ruthenium diboride [Pmmn, #59], under biaxial strain of +1% in the (100) plane, other dimensions fixed | DFT (PBEsol) | lowest optical phonon frequency at Γ (imaginary shown as negative) 135.5 cm⁻¹
Y-Ir-Cd compound Y2Ir2Cd [Immm, #71] | HSE06 hybrid DFT | computed band gap 0.00 eV
hafnium zirconium tin sulfide (HfZrSnS6) [Cm, #8], -1% isotropic strain within the (001) plane | rVV10 | volume per atom 23.1 Å^3/atom
barium magnesium phosphide (Ba2MgP2) [Cmc2_1, #36] | PET-MAD-S 1.6 (machine-learned potential) | volume per atom 30.6 Å^3/atom